When GdHoCu₂O₂S₂ (P4mm) is calculated with r2SCAN, the heat of formation is -2.2 eV per atom.